DFT results

Crystal; System; Functional; Remark; ⁶⁷Zn Fermi contact coupling constant [MHz]; ⁶⁷Zn hyperfine coupling Axx (smallest-magnitude principal value) [MHz]; Intermediate-magnitude principal component of the zinc-67 hyperfine interaction [MHz]; Zinc-67 principal hyperfine parameter A of largest magnitude [MHz]
amorphous Ga-Zn oxide (Ga:Zn = 2:1); "Zn atom (neighbours O at 1.87, 1.95, 1.97 and 2.04 Å; nearest metal Ga at 2.95 Å; 4.42 Å from the defect) at an O vacancy holding one H (charge 0; as H on metal; the missing O was bonded to 3 Ga; nearest metals Ga at 1.7 Å, Ga at 2.0 Å, Ga at 2.0 Å, Zn at 3.5 Å and Ga at 3.5 Å)"; r²SCAN; "not checked against measurements; a learned potential made the glass; the isotropic part lacks core polarization; this form is never the stable one in HSE06"; 19.1; 18.1; 18.6; 20.7